Simulation summary

We ran r²SCAN+rVV10 on Nb<sub>2</sub>S<sub>4</sub>Se<sub>2</sub>W (Cm, No. 8) and found that its NN W–S separation is 2.41 Å, its NN Nb–S separation is 2.46 Å and its NN W–Se separation is 2.55 Å.